Relaxed structures from a DFT study of Si on Ga's site at the Ga core of the Lomer edge dislocation in GaAs (F-43m)

They can include metastable forms and reference structures, such as a clean host or a free molecule. Learned potentials proposed many of the starting structures, and made any amorphous part.

The defect in the dipole's cell (As280Ga279Si, charge +1), relaxed in r2SCAN:
560
Lattice="19.9079 -20.1493 -2.0116 19.9108 20.1493 1.9971 0 0 16.0337" pbc="T T T"
As 10.614 -5.332 -0.054
Ga 19.949 -18.003 -0.007
As 22.044 -16.567 -0.009
As 18.072 -16.511 -0.007
Ga 20.443 -12.252 -0.008
Ga 24.435 -12.286 -0.009
Ga 16.547 -12.144 -0.005
Ga 12.632 -11.983 -0.005
As 26.512 -10.886 -0.01
As 18.534 -10.756 -0.006
As 22.456 -10.815 -0.009
As 10.615 -10.678 -0.003
As 14.638 -10.679 -0.004
Ga 8.613 -6.669 -0.026
Ga 12.616 -6.669 -0.029
Ga 16.514 -6.572 -0.005
Ga 20.375 -6.478 -0.008
Ga 24.382 -6.47 -0.01
Ga 28.47 -6.379 -0.011
Ga 32.582 -6.38 -0.012
As 6.712 -5.225 0.004
As 14.518 -5.226 0.002
As 18.361 -5.037 -0.007
As 22.321 -5.027 -0.008
As 26.358 -4.976 -0.01
As 34.693 -4.976 -0.012
As 30.526 -4.856 -0.011
Ga 9.403 -1.236 0.015
Ga 11.832 -1.238 0.016
Ga 5.548 -0.822 0.003
Ga 15.684 -0.822 -0.002
Ga 1.538 -0.743 0
Ga 19.695 -0.742 -0.006
Ga 23.73 -0.698 -0.009
Ga 37.322 -0.698 -0.013
Ga 27.821 -0.622 -0.01
Ga 33.232 -0.621 -0.012
As 19.551 -19.402 1.997
Ga 18.291 -15.095 1.997
Ga 22.259 -15.143 1.996
As 20.329 -13.674 1.996
As 24.349 -13.742 1.993
As 16.475 -13.518 1.999
Ga 18.535 -9.363 1.998
Ga 22.459 -9.37 1.995
Ga 26.502 -9.396 1.994
Ga 10.615 -9.33 1.995
Ga 14.621 -9.321 1.99
As 8.618 -7.997 1.989
As 12.612 -7.997 1.987
As 16.581 -7.934 2
As 20.474 -7.901 1.996
As 24.466 -7.931 1.995
As 28.512 -7.877 1.993
Ga 10.614 -4.003 2
Ga 6.831 -3.861 2.009
Ga 14.4 -3.862 2.006
Ga 18.17 -3.626 1.999
Ga 22.136 -3.597 1.996
Ga 26.225 -3.52 1.994
Ga 34.828 -3.521 1.992
Ga 30.526 -3.362 1.993
As 8.78 -2.509 2.006
As 12.45 -2.512 2.008
As 5.112 -2.212 2.005
As 16.119 -2.212 2
As 20.054 -2.147 1.997
As 24.062 -2.117 1.996
As 36.989 -2.117 1.991
As 28.226 -2.024 1.994
As 32.827 -2.024 1.992
Ga 8.192 1.905 2.001
Ga 13.04 1.904 1.998
Ga 4.054 2.097 2.004
Ga 17.178 2.097 1.997
Ga 21.192 2.146 1.996
Ga 25.129 2.205 1.996
Ga 35.922 2.205 1.99
Ga 28.79 2.684 1.993
Ga 32.257 2.679 1.992
As 10.616 3.103 1.998
As 6.246 3.46 1.998
As 14.986 3.459 1.995
As 19.096 3.583 1.997
As 23.068 3.638 1.996
As 26.768 3.934 1.994
As 34.28 3.932 1.992
As 30.526 4.278 1.993
Ga 8.601 7.718 2.001
Ga 12.632 7.718 2
Ga 16.706 7.862 1.998
Ga 20.699 7.897 1.997
Ga 24.593 8.007 1.996
Ga 28.509 8.167 1.994
As 10.617 9.242 2
As 14.629 9.263 1.999
As 18.685 9.333 1.998
As 22.607 9.394 1.996
As 26.503 9.47 1.996
Ga 24.628 13.578 1.996
Ga 16.762 13.678 1.999
Ga 20.767 13.671 1.997
As 18.821 15.122 1.998
As 22.781 15.113 1.997
Ga 19.947 -18.002 4.002
As 22.042 -16.566 4
As 18.07 -16.509 4.002
Ga 20.442 -12.251 4
Ga 24.435 -12.288 3.999
Ga 16.541 -12.135 4
Ga 12.63 -11.975 4.002
As 26.512 -10.887 3.998
As 18.533 -10.755 4.002
As 22.456 -10.816 3.999
As 10.615 -10.667 4.002
As 14.632 -10.666 3.997
Ga 8.629 -6.668 4.005
Ga 12.601 -6.668 4.002
Ga 16.506 -6.564 4.003
Ga 20.375 -6.478 4
Ga 24.382 -6.47 3.999
Ga 28.47 -6.38 3.998
Ga 32.581 -6.38 3.997
As 10.614 -5.359 3.992
As 6.721 -5.224 4.008
As 14.509 -5.224 4.005
As 18.361 -5.038 4.002
As 22.323 -5.028 4
As 26.359 -4.976 3.998
As 34.692 -4.976 3.996
As 30.526 -4.856 3.997
Ga 9.399 -1.231 4.012
Ga 11.833 -1.231 4.012
Ga 5.547 -0.82 4.01
Ga 15.684 -0.82 4.004
Ga 1.535 -0.742 4.008
Ga 19.697 -0.742 4.002
Ga 23.732 -0.698 4
Ga 37.32 -0.698 3.995
Ga 27.822 -0.622 3.998
Ga 33.23 -0.621 3.996
As 7.747 0.529 4.007
As 13.484 0.529 4.004
As 3.673 0.696 4.008
As 17.558 0.696 4.001
As 21.589 0.747 4.001
As 25.625 0.818 4
As 35.427 0.819 3.995
As 29.279 1.347 3.998
As 31.766 1.343 3.997
Ga 10.616 4.633 4.005
Ga 6.406 4.906 4.004
Ga 14.826 4.905 4.001
Ga 18.882 5.006 4.001
Ga 22.85 5.054 4.001
Ga 26.678 5.306 3.999
Ga 34.372 5.304 3.996
Ga 30.526 5.577 3.997
As 8.583 6.211 4.004
As 12.65 6.21 4.003
As 16.791 6.406 4.001
As 20.812 6.475 4.001
As 24.665 6.633 4
As 28.516 6.837 3.999
As 32.535 6.837 3.997
Ga 10.617 10.746 4.005
Ga 14.64 10.753 4.003
Ga 18.683 10.779 4.002
Ga 22.607 10.787 4
Ga 26.52 10.828 3.991
As 16.676 12.218 4.003
As 20.667 12.248 4.001
As 24.56 12.216 4.001
As 12.63 12.272 4.004
Ga 22.972 16.523 4.003
Ga 19.007 16.552 4.003
As 21.088 18.002 4.001
As 19.551 -19.403 6.005
Ga 18.287 -15.091 6.005
Ga 22.257 -15.143 6.005
As 20.328 -13.673 6.005
As 24.348 -13.742 6.005
As 16.471 -13.511 6.007
Ga 18.535 -9.361 6.006
Ga 22.459 -9.37 6.003
Ga 26.503 -9.396 6.002
Ga 10.615 -9.327 6.008
Ga 14.627 -9.327 6.007
As 8.607 -8.01 6.009
As 12.623 -8.009 6.007
As 16.581 -7.933 6.007
As 20.475 -7.901 6.004
As 24.467 -7.931 6.003
As 28.512 -7.877 6.002
Ga 10.615 -4.024 6.008
Ga 6.837 -3.859 6.009
Ga 14.395 -3.859 6.007
Ga 18.169 -3.625 6.005
Ga 22.136 -3.597 6.004
Ga 26.225 -3.52 6.002
Ga 34.828 -3.521 6
Ga 30.526 -3.362 6.001
As 8.788 -2.514 6.008
As 12.443 -2.515 6.009
As 5.113 -2.213 6.011
As 16.117 -2.213 6.006
As 20.054 -2.147 6.005
As 24.063 -2.117 6.004
As 36.988 -2.117 5.999
As 28.226 -2.024 6.002
As 32.826 -2.024 6
Ga 8.185 1.914 6.01
Ga 13.046 1.914 6.007
Ga 4.052 2.099 6.012
Ga 17.181 2.099 6.005
Ga 21.194 2.148 6.005
Ga 25.13 2.206 6.005
Ga 35.921 2.207 5.999
Ga 28.791 2.685 6.002
Ga 32.257 2.681 6.001
As 10.616 3.105 6.009
As 6.24 3.465 6.01
As 14.991 3.465 6.007
As 19.098 3.584 6.006
As 23.07 3.64 6.006
As 26.769 3.936 6.004
As 34.279 3.933 6.001
As 30.525 4.28 6.002
Ga 8.601 7.716 6.009
Ga 12.632 7.716 6.008
Ga 16.706 7.86 6.006
Ga 20.7 7.898 6.005
Ga 24.599 8.015 6.001
Ga 28.511 8.175 6.001
As 10.617 9.241 6.009
As 14.628 9.262 6.007
As 18.685 9.332 6.006
As 22.608 9.396 6.004
As 26.509 9.483 5.998
Ga 24.636 13.586 6.004
Ga 16.761 13.678 6.007
Ga 20.767 13.671 6.006
As 18.819 15.121 6.006
As 22.78 15.111 6.006
Ga 19.948 -18.002 8.009
As 22.044 -16.566 8.009
As 18.071 -16.509 8.008
Ga 20.441 -12.251 8.009
Ga 24.434 -12.286 8.008
Ga 16.541 -12.135 8.013
Ga 12.63 -11.974 8.013
As 26.512 -10.886 8.007
As 18.532 -10.754 8.01
As 22.455 -10.815 8.008
As 10.615 -10.666 8.014
As 14.632 -10.666 8.016
Ga 8.629 -6.668 8.014
Ga 12.601 -6.668 8.012
Ga 16.506 -6.564 8.01
Ga 20.375 -6.478 8.008
Ga 24.382 -6.47 8.007
Ga 28.47 -6.38 8.006
Ga 32.581 -6.38 8.005
As 10.615 -5.359 8.024
As 6.721 -5.224 8.011
As 14.509 -5.224 8.009
As 18.361 -5.038 8.008
As 22.323 -5.028 8.008
As 26.359 -4.976 8.006
As 34.692 -4.977 8.004
As 30.526 -4.856 8.005
Ga 9.398 -1.231 8.005
Ga 11.833 -1.231 8.005
Ga 5.547 -0.82 8.012
Ga 15.684 -0.819 8.008
Ga 1.535 -0.742 8.016
Ga 19.697 -0.742 8.009
Ga 23.732 -0.698 8.008
Ga 37.32 -0.698 8.003
Ga 27.822 -0.622 8.006
Ga 33.23 -0.621 8.005
As 7.747 0.529 8.014
As 13.484 0.529 8.01
As 3.673 0.695 8.016
As 17.558 0.696 8.009
As 21.589 0.747 8.009
As 25.625 0.818 8.008
As 35.427 0.819 8.003
As 29.279 1.347 8.006
As 31.766 1.343 8.005
Ga 10.616 4.633 8.012
Ga 6.406 4.906 8.017
Ga 14.827 4.906 8.013
Ga 18.883 5.007 8.01
Ga 22.854 5.059 8.009
Ga 26.68 5.31 8.007
Ga 34.37 5.308 8.004
Ga 30.526 5.581 8.006
As 8.582 6.211 8.014
As 12.65 6.21 8.013
As 16.792 6.407 8.012
As 20.813 6.476 8.01
As 24.669 6.64 8.008
As 28.517 6.843 8.006
As 32.534 6.843 8.005
Ga 10.617 10.746 8.013
Ga 14.64 10.753 8.012
Ga 18.683 10.779 8.01
Ga 22.607 10.789 8.008
Ga 26.514 10.821 8.007
As 16.675 12.218 8.011
As 20.666 12.248 8.009
As 24.56 12.217 8.007
As 12.63 12.272 8.012
Ga 22.973 16.524 8.009
Ga 19.006 16.552 8.01
As 21.087 18.002 8.009
As 19.553 -19.403 10.014
Ga 18.291 -15.095 10.013
Ga 22.259 -15.142 10.013
As 20.329 -13.674 10.013
As 24.348 -13.74 10.012
As 16.474 -13.518 10.014
Ga 18.535 -9.363 10.014
Ga 22.458 -9.369 10.012
Ga 26.502 -9.395 10.011
Ga 10.615 -9.33 10.021
Ga 14.622 -9.321 10.023
As 8.618 -7.997 10.03
As 12.612 -7.997 10.027
As 16.581 -7.934 10.013
As 20.473 -7.901 10.013
As 24.466 -7.93 10.011
As 28.512 -7.876 10.01
Ga 10.615 -4.003 10.016
Ga 6.831 -3.861 10.01
Ga 14.401 -3.861 10.008
Ga 18.17 -3.626 10.012
Ga 22.136 -3.597 10.012
Ga 26.224 -3.52 10.01
Ga 34.828 -3.521 10.008
Ga 30.526 -3.362 10.01
As 8.78 -2.51 10.01
As 12.451 -2.511 10.01
As 5.112 -2.212 10.017
As 16.119 -2.212 10.012
As 20.054 -2.147 10.013
As 24.062 -2.117 10.012
As 36.989 -2.117 10.007
As 28.226 -2.024 10.011
As 32.827 -2.024 10.009
Ga 8.191 1.904 10.02
Ga 13.04 1.904 10.016
Ga 4.054 2.098 10.02
Ga 17.179 2.098 10.013
Ga 21.193 2.147 10.012
Ga 25.13 2.206 10.012
Ga 35.922 2.207 10.006
Ga 28.791 2.685 10.01
Ga 32.257 2.68 10.009
As 10.615 3.103 10.019
As 6.245 3.46 10.023
As 14.986 3.459 10.02
As 19.096 3.583 10.015
As 23.069 3.64 10.012
As 26.769 3.936 10.01
As 34.279 3.933 10.008
As 30.526 4.28 10.009
Ga 8.601 7.718 10.017
Ga 12.632 7.718 10.016
Ga 16.707 7.863 10.015
Ga 20.7 7.898 10.014
Ga 24.6 8.016 10.014
Ga 28.511 8.175 10.012
As 10.617 9.242 10.017
As 14.629 9.263 10.016
As 18.686 9.334 10.015
As 22.608 9.396 10.012
As 26.509 9.483 10.017
Ga 24.636 13.586 10.01
Ga 16.761 13.678 10.015
Ga 20.767 13.671 10.014
As 18.819 15.121 10.014
As 22.78 15.111 10.012
Ga 19.949 -18.003 12.018
As 22.044 -16.566 12.017
As 18.072 -16.511 12.017
Ga 20.443 -12.252 12.017
Ga 24.435 -12.286 12.016
Ga 16.547 -12.143 12.018
Ga 12.633 -11.983 12.02
As 26.512 -10.886 12.015
As 18.534 -10.756 12.018
As 22.456 -10.815 12.016
As 10.615 -10.678 12.019
As 14.638 -10.679 12.018
Ga 8.614 -6.668 12.045
Ga 12.617 -6.669 12.042
Ga 16.515 -6.572 12.018
Ga 20.375 -6.478 12.017
Ga 24.381 -6.47 12.016
Ga 28.469 -6.379 12.015
Ga 32.582 -6.38 12.014
As 6.713 -5.225 12.015
As 14.519 -5.226 12.012
As 18.36 -5.036 12.017
As 22.321 -5.027 12.017
As 26.358 -4.976 12.015
As 34.693 -4.976 12.013
As 30.526 -4.856 12.014
Ga 9.402 -1.237 12.002
Ga 11.83 -1.238 12.003
Ga 5.547 -0.822 12.019
Ga 15.683 -0.821 12.014
Ga 1.537 -0.742 12.023
Ga 19.695 -0.742 12.016
Ga 23.73 -0.698 12.016
Ga 37.322 -0.698 12.011
Ga 27.821 -0.622 12.015
Ga 33.231 -0.621 12.013
As 7.749 0.52 12.034
As 13.482 0.521 12.03
As 3.675 0.695 12.025
As 17.556 0.695 12.019
As 21.587 0.746 12.017
As 25.624 0.818 12.016
As 35.428 0.819 12.011
As 29.279 1.347 12.014
As 31.766 1.343 12.013
Ga 10.616 4.637 12.02
Ga 6.405 4.91 12.023
Ga 14.827 4.909 12.019
Ga 18.882 5.007 12.018
Ga 22.85 5.054 12.017
Ga 26.678 5.306 12.015
Ga 34.372 5.304 12.012
Ga 30.526 5.577 12.013
As 8.582 6.213 12.022
As 12.65 6.212 12.021
As 16.792 6.409 12.019
As 20.812 6.475 12.018
As 24.665 6.633 12.015
As 28.516 6.837 12.013
As 32.535 6.837 12.012
Ga 10.617 10.747 12.021
Ga 14.64 10.754 12.02
Ga 18.684 10.779 12.019
Ga 22.607 10.787 12.016
Ga 26.52 10.829 12.024
As 16.676 12.218 12.02
As 20.668 12.248 12.018
As 24.561 12.216 12.014
As 12.63 12.273 12.021
Ga 22.972 16.523 12.015
Ga 19.007 16.552 12.018
As 21.088 18.002 12.017
As 10.615 -5.332 12.071
As 19.553 -19.404 14.022
Ga 18.292 -15.096 14.022
Ga 22.259 -15.143 14.021
As 20.329 -13.674 14.021
As 24.348 -13.74 14.02
As 16.475 -13.519 14.023
Ga 18.538 -9.365 14.023
Ga 22.46 -9.37 14.02
Ga 26.503 -9.395 14.019
Ga 10.615 -9.344 14.025
Ga 14.639 -9.342 14.024
As 8.603 -8.03 14.026
As 12.627 -8.031 14.023
As 16.584 -7.936 14.024
As 20.475 -7.902 14.021
As 24.467 -7.93 14.02
As 28.512 -7.877 14.019
Si 10.616 -4.02 14.025
Ga 6.834 -3.891 14.026
Ga 14.4 -3.893 14.024
Ga 18.153 -3.628 14.022
Ga 22.128 -3.597 14.021
Ga 26.221 -3.521 14.019
Ga 34.831 -3.521 14.017
Ga 30.527 -3.363 14.018
As 8.827 -2.561 14.026
As 12.406 -2.564 14.026
As 5.142 -2.212 14.028
As 16.089 -2.211 14.023
As 20.04 -2.148 14.022
As 24.056 -2.117 14.02
As 36.995 -2.117 14.016
As 28.224 -2.024 14.019
As 32.829 -2.024 14.017
Ga 8.19 1.918 14.027
Ga 13.041 1.918 14.024
Ga 4.054 2.099 14.029
Ga 17.178 2.099 14.022
Ga 21.192 2.147 14.021
Ga 25.129 2.205 14.021
Ga 35.923 2.206 14.015
Ga 28.791 2.683 14.018
Ga 32.257 2.679 14.017
As 10.615 3.109 14.025
As 6.242 3.466 14.027
As 14.989 3.465 14.024
As 19.096 3.584 14.022
As 23.068 3.638 14.021
As 26.768 3.934 14.019
As 34.28 3.932 14.017
As 30.526 4.278 14.017
Ga 8.602 7.719 14.026
Ga 12.632 7.719 14.025
Ga 16.707 7.863 14.023
Ga 20.699 7.897 14.022
Ga 24.593 8.007 14.019
Ga 28.509 8.167 14.019
As 10.617 9.242 14.026
As 14.629 9.263 14.024
As 18.685 9.334 14.023
As 22.607 9.395 14.02
As 26.503 9.47 14.018
Ga 24.628 13.578 14.019
Ga 16.762 13.678 14.024
Ga 20.767 13.671 14.023
As 18.821 15.122 14.023
As 22.782 15.113 14.021
As 7.749 0.521 16.021
As 13.482 0.521 16.017
As 3.676 0.695 16.032
As 17.556 0.695 16.025
As 21.587 0.746 16.025
As 25.624 0.818 16.025
As 35.428 0.818 16.019
As 29.279 1.347 16.023
As 31.766 1.342 16.022
Ga 10.616 4.637 16.031
Ga 6.406 4.91 16.032
Ga 14.827 4.909 16.028
Ga 18.882 5.007 16.027
Ga 22.849 5.053 16.026
Ga 26.677 5.305 16.023
Ga 34.373 5.303 16.021
Ga 30.526 5.575 16.022
As 8.582 6.213 16.03
As 12.65 6.212 16.029
As 16.792 6.409 16.027
As 20.811 6.475 16.026
As 24.664 6.632 16.024
As 28.516 6.835 16.023
As 32.536 6.835 16.021
Ga 10.617 10.747 16.03
Ga 14.639 10.754 16.029
Ga 18.682 10.779 16.028
Ga 22.603 10.785 16.025
Ga 26.503 10.808 16.024
As 16.675 12.218 16.028
As 20.666 12.248 16.026
As 24.557 12.214 16.024
As 12.63 12.273 16.029
Ga 22.99 16.522 16.026
Ga 19.015 16.552 16.027
As 21.103 18.001 16.026
